First-principles data

According to GGA-PBEsol, Al4Ni2W3 [C222] has a volume of 14.0 Å3/atom. At the GGA-PBEsol level, MoNbS8Ti2 [C2/m] (biaxially strained by +1% in the (100) plane) shows a N(E) within ~0.4 eV of EF of 0.480 states/eV per atom, an E(ε) − E(0) of 0.923 meV/atom and an average in-plane stress (σxx + σyy)/2 (tensile > 0) of 1.020 GPa. According to GGA-PBE, Co2Fe4NiPt [C2/m] has a N(E) within ~0.2 eV of EF of 0.884 states/eV per atom, a spin polarisation of the electronic states near the Fermi level of -62.03 % and a largest single-site spin moment (m_max) of 2.658 μ_B. At the GGA-PBE level, Co3Ge2SiTi3 [P-6] (biaxially strained by +2% in the (0001) plane) shows a N(E) within ~0.2 eV of EF of 0.919 states/eV per atom, an E(ε) − E(0) of 8.402 meV/atom and an average in-plane stress (σxx + σyy)/2 (tensile > 0) of 4.455 GPa. At the GGA-PBEsol level, Fe2CoPt2Ir3 [Pmm2] shows a largest Fe–ligand distance in the first coordination shell of 2.738 Å. According to r²SCAN, Ca2CuO6Os [Fm-3m] has a N(E) within ~0.2 eV of EF of 0.439 states/eV per atom, a spin polarisation of the electronic states near the Fermi level of 28.70 % and a largest single-site spin moment (m_max) of 0.957 μ_B. At the PET-OMAD-S (machine-learned potential) level, Pb4SSeTe2 [R3m] shows a volume of 31.1 Å3/atom. At the GGA-PBEsol level, CdO4S [Cmcm] (at the lattice parameters of CaSO4) (remark: without LO-TO splitting) shows a highest Γ-point phonon frequency of 1069 cm⁻¹. At the PET-OMat-S (machine-learned potential) level, Al5As2N3 [I-4m2] (remark: without LO-TO splitting) shows a highest Γ-point phonon frequency of 577 cm⁻¹. At the DFT-LDA level, γ-N4Si3 [Fd-3m] (remark: doubtful: it includes the strain energy of another functional's geometry) shows a relative energy vs. the P63/m polymorph of 68.89 meV/atom. According to Stillinger-Weber (force field), Cd7S8Zn [P3m1] (biaxially strained by +0.8% in the (11-20) plane) has an E(ε) − E(0) of 1.313 meV/atom and an average in-plane stress (σxx + σyy)/2 (tensile > 0) of 1.081 GPa. At the GGA-PBE level, CCu2Mn3Mo [Fd-3m] shows a volume of 11.9 Å3/atom. According to r²SCAN, O7SiSnY2 [Cm] has a crystal density of 4.602 g/cm3, a nearest-neighbor distance averaged over all atoms of 1.844 Å, an a of 6.787 Å, a b lattice parameter of 9.254 Å, a unit-cell parameter c of 5.108 Å and a cell angle beta (conventional cell) of 100.8 degrees. According to rVV10, Te8WZr3 [P-6m2] (remark: doubtful: differences from other cells or methods may come from unequal k-meshes, smearings or other settings) has a Hill-averaged shear modulus GH of 14.38 GPa, an E_Hill of 37.86 GPa, a c11 of 81.11 GPa, a c12 of 31.59 GPa, a c13 of 13.70 GPa and a c33 of 46.71 GPa. At the r²SCAN level, Ba4O15PbTi5 [P4/mmm] (under uniaxial strain of -1.5% in the [110] direction) shows a conduction-band effective mass of 0.67 mₑ. At the PET-OMat-S (machine-learned potential) level, HfVN2 [P-6] shows a volume of 11.0 Å3/atom.